Crystal; Case; Method; Remark; Total electron-impact ionization cross section at 70 eV [Å²]; Total electron-impact ionization cross section at 100 eV [Å²]; Total electron-impact ionization cross section at 200 eV [Å²]; Total electron-impact ionization cross section at 500 eV [Å²]; Total electron-impact ionization cross section at 1000 eV [Å²]
gaseous AuCl(NH3); name: amminechlorogold; binary-encounter-Bethe (BEB) theory on G0W0 levels//ωB97X-D3(BJ); not checked against measurements; 14.4; 14.0; 11.1; 6.58; 4.00
gaseous RuCpMe(CO)2; name: dicarbonyl(cyclopentadienyl)(methyl)ruthenium; binary-encounter-Bethe (BEB) theory on G0W0 levels//ωB97X-D3(BJ); not checked against measurements; 27.3; 26.9; 21.7; 13.0; 7.93
gaseous ZnMePh; name: methyl(phenyl)zinc; binary-encounter-Bethe (BEB) theory on G0W0 levels//ωB97X-D3(BJ); not checked against measurements; 20.4; 19.9; 16.2; 9.85; 6.11
gaseous SbBr; name: antimony monobromide; binary-encounter-Bethe (BEB) theory on G0W0 levels//ωB97X-D3(BJ); not checked against measurements; 9.39; 8.50; 6.08; 3.30; 1.93
gaseous MnH(CO)5; name: pentacarbonylhydridomanganese; binary-encounter-Bethe (BEB) theory on G0W0 levels//ωB97X-D3(BJ); not checked against measurements; 18.4; 19.0; 16.5; 10.5; 6.58
gaseous AsEt; name: ethylarsenic; binary-encounter-Bethe (BEB) theory on G0W0 levels//ωB97X-D3(BJ); not checked against measurements; 10.4; 9.79; 7.38; 4.16; 2.48
gaseous AlH2(tBu); name: (tert-butyl)dihydridoaluminium; binary-encounter-Bethe (BEB) theory on G0W0 levels//ωB97X-D3(BJ); not checked against measurements; 16.1; 15.3; 11.7; 6.67; 4.00
gaseous WCl5(py); name: pentachloro(pyridine)tungsten; binary-encounter-Bethe (BEB) theory on Hartree-Fock orbitals with an ωB97M-V threshold; "not checked against measurements; its ionization threshold is unsure"; 30.2; 29.4; 23.3; 13.6; 8.25